DFT results

Compound; Theory; Remark; log₁₀ of the upper-bound high-pressure-limit rate coefficient in s⁻¹ at 200 °C; log₁₀ of the upper-bound high-pressure-limit rate coefficient in s⁻¹ at 300 °C; log₁₀ of the upper-bound high-pressure-limit rate coefficient in s⁻¹ at 400 °C
gas-phase reaction P(vinyl)Cl2 → PCl2 + vinyl; a collision-limit estimate on PBE0-D3(BJ); not checked against measurements; -15.9; -9.8; -5.5
the gas-phase reaction SnHCl3 → SnHCl2 + Cl; a collision-limit estimate on ωB97M(2)//PBE0-D3(BJ); not checked against measurements; -23.3; -16.2; -11.2